First-principles data

1. m-hafnium dioxide, Nb(Hf)–Y(Hf) pair, charge -1, spin 1/2, about C1 symmetry, nucleus: Nb with 7 O at 2.00 to 2.26 Å, part of the defect and with the most spin: hybrid DFT (HSE06) (remark: not checked against measurements) quadrupole coupling eQVzz/h of ⁹³Nb -116 MHz, field-gradient asymmetry η 0.88